First-principles data

gas-phase reaction TiCp2(OiPr)2 → TiCp2(OH)(OiPr) + propene by ωB97M-V//PBE0-D3(BJ) (remark: not checked against measurements) => one-step activation enthalpy at 298 K 256.2 kJ mol⁻¹, G_TS − G_reactants at 298 K and 1 bar, single step 255 kJ mol⁻¹, G_TS − G_reactants at 500 K and 1 bar, single step 254 kJ mol⁻¹, G_TS − G_reactants at 700 K and 1 bar, single step 253 kJ mol⁻¹
the gas-phase abstraction PtCl2(CO)2 + SiH3 → PtCl(CO)2 + SiH3Cl by PW6B95-D3(BJ)//ωB97X-D3(BJ) (remark: the same calculation in ωB97M-V missed its lab check on activation energies; strong spin-orbit coupling is left out) => enthalpic barrier at 298 K from infinitely separated reactants along the doublet reaction path -62.3 kJ mol⁻¹
gas-phase reaction CH3C(O)OH + SiH(OSiH3)3 → H2 + Si(OSiH3)3(OC(O)(CH3)), second reactant: a molecular model of a hydride; surface modeled: silica by r²SCAN-D4//ωB97X-D3(BJ) (remark: not checked against measurements) => activation enthalpy ΔH‡ at 298 K for the singlet pathway from isolated reactants 58.5 kJ mol⁻¹
homogeneous gas reaction SiH₂Cl₂ + SiH₂ → SiH₂ClSiH₂Cl (bond insertion) by PBE0-D3(BJ)//ωB97X-D3(BJ) (remark: the same calculation in ωB97M-V missed its lab check on activation energies) => activation enthalpy ΔH‡ at 298 K for the singlet pathway from isolated reactants -56.8 kJ mol⁻¹
the gas-phase reaction SiBr3CH3 → SiBr2CH2 + HBr by r²SCAN-D4//PBE0-D3(BJ) (remark: the same calculation in ωB97M-V missed its lab check on main-group barriers; the saddle lies below the separated products) => ΔH‡(298 K), single step 301.9 kJ mol⁻¹
protolytic elimination of HCl from MoOCl₄ + N₂H₄ to form MoO(NH₂NH)Cl₃ in the gas phase by PBE0-D3(BJ)//ωB97X-D3(BJ) (remark: the same calculation in ωB97M-V missed its lab check on activation energies) => activation enthalpy ΔH‡ at 298 K for the singlet pathway from isolated reactants -37.7 kJ mol⁻¹
the gas-phase reaction Y(NEtMe)3 → YH(NEtMe)2 + MeN=CHMe by PBE0-D3(BJ) (remark: not checked against measurements; the saddle lies below the separated products) => one-step activation enthalpy at 298 K 89.2 kJ mol⁻¹, one-step activation entropy at 298 K and 1 bar 4 J/(mol K)
CuCl + SiH₃ → Cu + SiH₃Cl (abstraction, gas phase) by ωB97M-V//ωB97X-D3(BJ) (remark: this method missed its lab check on activation energies) => enthalpic barrier at 298 K from infinitely separated reactants along the doublet reaction path -64.7 kJ mol⁻¹
the gas-phase addition MoO2I2 + HCl → MoO(OH)ClI2 by CCSD(T)//ωB97X-D3(BJ) (remark: not checked against measurements; part of the path wasn't followed, so the barrier may be higher; its basis overbinds saddles with such heavy atoms, so the barrier is probably too low) => activation enthalpy ΔH‡ at 298 K for the singlet pathway from isolated reactants 61.7 kJ mol⁻¹
gas-phase oxygen transfer Ir(acac)(CO) + N2O → IrO(acac)(CO) + N2, acac: acetylacetonate by PW6B95-D3(BJ)//ωB97X-D3(BJ) (remark: the same calculation in ωB97M-V missed its lab check on activation energies; strong spin-orbit coupling is left out) => enthalpy barrier at 298 K with respect to the free reactants on the triplet potential energy surface 77.5 kJ mol⁻¹
gas-phase reaction Sc(Me-amd)3 → Sc(CH3NC(CH3)NCH2)(Me-amd) + HMe-amd, HMe-amd: N,N'-dimethylacetamidine, Me-amd: N,N'-dimethylacetamidinate by RPBE//PBE0-D3(BJ) (remark: the same calculation in ωB97M-V missed its lab check on main-group barriers; the saddle lies below the separated products; a bond opens before this saddle, over an unknown barrier) => ΔH‡(298 K), single step 179.3 kJ mol⁻¹
gas-phase reaction Mo(OEt)5 → MoH(OEt)4 + MeCHO by ωB97M(2)//PBE0-D3(BJ) (remark: not checked against measurements; the saddle lies below the separated products) => one-step activation enthalpy at 298 K 176.2 kJ mol⁻¹
reaction SiH₃N(CH₃)₂(g) + SiH₄(g) → Si₂H₆(g) + HN(CH₃)₂(g) by PW6B95-D3(BJ)//ωB97X-D3(BJ) (remark: not checked against measurements) => activation enthalpy ΔH‡ at 298 K for the singlet pathway from isolated reactants 170.2 kJ mol⁻¹
the gas-phase reaction WF6 + H2 → WHF5 + HF by CCSD(T)//PBE0-D3(BJ) (remark: not checked against measurements) => enthalpy of activation, ΔH‡, at T = 298 K for a single step, with separated reactants as the zero of enthalpy 196.8 kJ mol⁻¹
protolytic elimination of CH₄ from Al(CH₃)₂Cl + HI to form Al(CH₃)ClI in the gas phase by PW6B95-D3(BJ)//ωB97X-D3(BJ) (remark: the same calculation in ωB97M-V missed its lab check on activation energies) => activation enthalpy ΔH‡ at 298 K for the singlet pathway from isolated reactants 8.0 kJ mol⁻¹
the gas-phase reaction ScCp3 + HF → ScCp2F + CpH by CCSD(T)//PBE0-D3(BJ) (remark: not checked against measurements; the reactants first form a complex; the barrier from the reactants' complex may be much higher) => enthalpy of activation, ΔH‡, at T = 298 K for a single step, with separated reactants as the zero of enthalpy -46.7 kJ mol⁻¹